{"formula": "substitutional W at a site 2.1 Å below the Cu(111) surface", "xc": "rev-vdW-DF2", "signed vertical distance of W above the clean slab's top atoms [Å]": -1.97, "off-site relaxation distance of tungsten [Å]": 0.09, "shortest d(W–Cu) [Å]": 2.56, "Bader charge on W [e]": 0.53, "maximal displacement magnitude among host atoms [Å]": 0.11}
{"formula": "bare Ru(0001) surface", "case": "reaction APTES → C9H22NO3Si* + H* (by C-H scission; APTES = (3-aminopropyl)triethoxysilane), surface cell area 1.01 nm²", "xc": "r²SCAN+rVV10", "remark": "crowded by its periodic images", "C–H separation at the saddle point for the bond that breaks [Å]": 1.43, "lower limit of the transition-state imaginary frequency [cm⁻¹]": 806, "zero-point energy correction to the transition-state energy relative to the separated reactants [eV]": -0.16}
{"formula": "clean silicon (100) surface with p(2×2) ordering of buckled dimers", "case": "methylsilane adsorbed, surface cell area 1.18 nm²", "xc": "transition-state theory on HSE06-D3(BJ)//r²SCAN+rVV10", "remark": "not checked against measurements", "Arrhenius desorption activation energy of the intact molecule at 250 °C [eV]": 0.65, "log10 of the rate constant for non-dissociative desorption in s⁻¹ at 150 °C": 7.9, "log10 of the rate constant for non-dissociative desorption in s⁻¹ at 250 °C": 9.4, "log10 of the rate constant for non-dissociative desorption in s⁻¹ at 350 °C": 10.4, "log10 of the rate constant for non-dissociative desorption in s⁻¹ at 450 °C": 11.1}
{"formula": "amorphous In-Ga-Zn oxide (In:Ga:Zn = 5:1:3)", "case": "O atom (neighbours Zn at 1.89 Å (which has 4 O), Zn at 1.98 Å (4 O), In at 2.08 Å (6 O), In at 2.32 Å (6 O)), defect-free, quenched sample 3", "xc": "DFT (r2SCAN)", "remark": "not checked against measurements; a learned potential made the glass", "O 1s binding energy shift in the initial-state approximation, relative to the O mean in the pristine film [eV]": -0.19}
{"formula": "zinc-blende AlAs", "sg": "F-43m, cubic", "case": "H_i center, charge -1, C2v symmetry, local vibrational mode: the highest of 4", "xc": "RPBE at r²SCAN's lattice", "remark": "the cell may be too small", "vibrational wavenumber in the harmonic approximation using a cell with 64 sites and a single k point [cm⁻¹]": 1098}
{"formula": "beryllium- and silicon-codoped wurtzite AlN, with 25% and 25% of cation sites occupied, respectively", "case": "σ = 0, single SQS configuration, Al24Be12Si12N48", "xc": "DFT (LDA)", "longitudinal sound velocity v_33^D [km s⁻¹]": 11.31}
{"formula": "fourth intermediate in the aqueous cleavage of the Si-N bond of Si(SiH3)(NH2)2-NHSiH3 (a cluster model of silicon-rich nitride) by HF2⁻", "case": "3 further explicit waters, etchant at 1 mol/L, associative path; at this point: adduct", "xc": "B3LYP-D4/C-PCM", "distance between the central Si and the leaving N [Å]": 2.066}
{"formula": "gaseous GaCl(OiPr)⁻", "case": "singlet, anion of: chloro(isopropoxo)gallium", "xc": "ωB97X-D3(BJ)", "zero-point energy correction [eV]": 2.676}
{"formula": "CH3CC(O)CCHCHC* + O* → CH2CC(O)CCHCHC* + OH* on Ir(111)", "xc": "optB88-vdW//rev-vdW-DF2", "remark": "the same calculation in rev-vdW-DF2 missed its lab check", "activation energy relative to the separately adsorbed reactants [eV]": 1.20}
{"formula": "α-cristobalite SiO2(101) with 4.9 single silanols per nm²", "case": "reaction O-H* + AlMe2Cl → O-AlMeCl* + CH4 (first ligand exchange), 1.63 nm² cell", "xc": "ωB97M-V//r²SCAN+rVV10 with a CCSD(T) cluster correction", "remark": "r2SCAN+rVV10 missed its lab check on barriers", "activation barrier relative to the adsorbed state [eV]": 0.85, "apparent activation energy (TS relative to the separated reactants) [eV]": -0.57, "reverse activation energy from the adsorbed products [eV]": 2.45}
{"formula": "wurtzite AlN", "case": "C_Al center, q = -1", "xc": "DFT (r2SCAN)", "Al Bader charge averaged over 2 atoms located 3.2 Å from the center of the defect [e]": 2.40, "Bader atomic charge at a single N site (distance to defect centre: 3.5 Å) [e]": -2.40, "Bader atomic charge at a single Al site (distance to defect centre: 3.9 Å) [e]": 2.40, "Al Bader charge averaged over 2 atoms located 4.0 Å from the center of the defect [e]": 2.40, "Bader atomic charge at a single N site (distance to defect centre: 5.2 Å) [e]": -2.40}
{"formula": "titanium-doped HfO2, monoclinic P21/c polymorph, 6.25% cation-site doping", "case": "σ = 0, single SQS configuration, Hf30Ti2O64", "xc": "r²SCAN+rVV10", "monoclinic β angle [deg]": 99.3, "crystal volume per cation-sublattice site [Å³]": 33.95}
{"formula": "amorphous InGaZnO4 of low density (5.24 g/cm³)", "case": "Zn atom (bonded to 4 O at 1.92 to 2.12 Å), defect-free, quenched sample 8", "xc": "HSE06 on r²SCAN geometries", "remark": "such values missed their lab check; a learned potential made the glass", "⁶⁷Zn NMR quadrupolar coupling parameter C_Q [MHz]": 37.0}
{"formula": "bare monoclinic HfO2(-111)", "case": "ordered monolayer of the carboxylic acid C9H18O2 (R-COOH → RCOO* + H*, R = octyl, H* on a surface anion), 4.58 molecules per nm², 2 per cell", "xc": "optB88-vdW on rev-vdW-DF2 geometries", "remark": "this kind of calculation missed its lab check; such changes were mostly too negative", "ΔWF upon coating (vacuum-level offset, band bending not included) [eV]": -1.54}
{"formula": "Sn-alloyed polar Pca2₁ ZrO2 with Sn on 6.25% of cation sites", "case": "stress-free, single Zr30Sn2O64 special quasirandom structure, collective polarization reversal through the nonpolar tetragonal intermediate", "xc": "r²SCAN+rVV10", "remark": "this method missed its lab check; real films switch at far lower fields", "intrinsic coercive field from max. dE/dP along the path, forward switching [MV/cm]": 10.2, "intrinsic coercive field for backward switching, from the steepest slope of the energy path [MV/cm]": 10.6}
{"formula": "amorphous In-Ga-Zn oxide (In:Ga:Zn = 4:1:1)", "case": "In atom (bonded to 6 O; 3.93 Å from the defect) at an O vacancy (charge 0; the missing O was bonded to 2 In and 2 Ga; nearest metals Ga at 1.5 Å, Ga at 1.7 Å, In at 2.3 Å, In at 2.4 Å and Ga at 3.4 Å)", "xc": "HSE06 on r²SCAN geometries", "remark": "such values missed their lab check, which had only other elements; a learned potential made the glass; the structure isn't a minimum in HSE06; the sign means little, as η is near 1", "C_Q(¹¹⁵In) [MHz]": 224}
{"formula": "Ge(OMe)4 adsorbed on hydroxylated α-Al2O3(0001), with 15.3 bridging OH per nm²", "case": "intact molecule, surface coverage 0.73 nm^-2", "xc": "RPBE-D3//r²SCAN+rVV10", "remark": "not checked against measurements", "E_ad (negative values indicate attraction to the surface) [eV]": -0.94}
{"formula": "Co(cyclo[CCHCHCHCH])Cp adsorbed on Co/Si-terminated CoSi(100)", "xc": "rev-vdW-DF2", "net Bader charge of the adsorbate [e]": -1.09, "change in work function due to adsorption of one adsorbate per 1.56 nm² [eV]": -0.78, "highest unscaled harmonic adsorbate frequency ω_max [cm⁻¹]": 3152}
{"formula": "thermal-mode ALD of MoSi2, step 1 Mo(C6H6)2, step 2 Si2H6, on the Si-terminated tetragonal MoSi2(112) growth surface", "case": "doses: 10 Pa for 2 s then 100 Pa for 10 s, with 5 s purges", "xc": "a mean-field microkinetic model on RPBE//rev-vdW-DF2 (worse than guessing on published processes)", "remark": "this model missed its lab check; the model has no sink for the precursor's carbon, so any that stays limits growth; saturation is unsure, as dense layers rebuild the surface; no growth of MoSi2; that may be false, as this functional puts deposition too far uphill", "net Mo atom uptake per ALD cycle at 100 °C [atoms/nm²]": 0.00, "net Si atom uptake per ALD cycle at 100 °C [atoms/nm²]": 0.00, "net Mo atom uptake per ALD cycle at 200 °C [atoms/nm²]": 0.00, "net Si atom uptake per ALD cycle at 200 °C [atoms/nm²]": 0.00, "net Mo atom uptake per ALD cycle at 300 °C [atoms/nm²]": 0.00, "net Si atom uptake per ALD cycle at 300 °C [atoms/nm²]": 0.00}
{"formula": "SrNiIn4", "sg": "Cmcm, orthorhombic", "case": "relaxed using the r2SCAN functional, a the shortest axis and b the longest", "xc": "r²SCAN+SOC", "specific Sharvin conductance, (111) plane [×10¹⁵ S/m²]": 0.512}
{"formula": "LaRhGe2", "sg": "Cmcm, orthorhombic", "case": "geometry optimized at the r²SCAN level, axis convention c < a < b", "xc": "HSE06 + Boltzmann transport with a constant relaxation time", "remark": "the same calculation in r2SCAN missed its lab check on Hall coefficients for a constant mean free path; a component's sign depends on the scattering that is assumed; so anisotropic that a polycrystal's value can lie far from the mean", "low-field Hall coefficient R_0 for H ∥ a at T = 295 K [×10⁻¹⁰ m³/C]": 3.90, "ordinary Hall effect (OHE) coefficient in a weak b-axis magnetic field at 295 K (negative for electrons) [×10⁻¹⁰ m³/C]": 0.271, "R_H (ordinary, B → 0, B ∥ c, T = 295 K, negative if electron-like) [×10⁻¹⁰ m³/C]": 1.37, "direction-averaged ordinary low-field Hall coefficient R_H at 295 K (negative for electrons) [×10⁻¹⁰ m³/C]": 1.85}
{"formula": "HfO2/SiO2 on (001) Si0.75Ge0.25 coherently strained to silicon", "case": "Si atom (bonded to 2 Si at 2.35 to 2.42 Å and 1 Ge at 2.40 Å; 0.0 Å from the defect's centre; 0.5 Å into the Si0.75Ge0.25 from the Si0.75Ge0.25/SiO2 interface at the channel's upper face) at a Si dangling bond (backed by two Si and one Ge) (charge 0; spin moment 1 μB; 0.5 Å into the Si0.75Ge0.25 from the Si0.75Ge0.25/SiO2 interface at the channel's upper face) in a stack", "xc": "hybrid DFT (HSE06)", "remark": "one small model of the interface; the alloy is an ordered stand-in", "q_IAO(Si) in the ground state [e]": -0.02}
{"formula": "the reaction CH2C(O)CHCCH* → CH2CCHCCH* + O* on Mo(110)", "xc": "harmonic transition-state theory on optB88-vdW//rev-vdW-DF2", "remark": "the same calculation in rev-vdW-DF2 missed its lab check on barriers", "log10 k_f(200 °C) in s⁻¹": 5.2, "log10 k_f(300 °C) in s⁻¹": 6.6, "log10 k_f(400 °C) in s⁻¹": 7.6, "common logarithm of the rate constant of the back reaction in s⁻¹ per site, at 300 °C and unit coverages": -5.8}
{"formula": "gaseous PMe2(hmds)", "case": "hmds: bis(trimethylsilyl)amido", "xc": "PBE0-D3(BJ)", "d(P-C), centre to ligand [Å]": 1.836, "d(P-N), centre to ligand [Å]": 1.724, "central P atomic charge from intrinsic atomic orbitals [e]": 0.71, "QTAIM atomic charge q(P) at the central atom [e]": 1.76}